{"compound": "ordered Ga0.5Al0.5Sb", "space_group": "C2/m", "system": "(001) plane strained biaxially by -1%", "method": "PBE", "remark": "doubtful: the k-mesh, or the interpolation on it, may be too coarse", "average DOS within approximately ±0.2 eV of the Fermi level [states/eV per atom]": 0.352, "mean Fermi speed [10⁵ m/s]": 9.558}
{"compound": "Al2NP", "space_group": "R3m", "method": "PBE+D3(BJ)", "length of lattice vector a [Å]": 3.442, "lattice parameter c [Å]": 17.36, "density ρ [g/cm³]": 2.767, "nearest-neighbor distance averaged over all atoms [Å]": 2.024, "shortest N–X distance (X in the first shell) [Å]": 1.899, "longest N–X distance (X = first-shell neighbor) [Å]": 2.053}
{"compound": "VSnS4", "space_group": "P2/m", "system": "-0.8% uniaxial strain along [001]", "method": "PBE+D3(BJ)", "mean atomic volume [Å3/atom]": 19}
{"compound": "K2CuNiF6", "space_group": "P4mm", "method": "PBE+U", "length of lattice vector a [Å]": 4.086, "lattice parameter c [Å]": 8.126}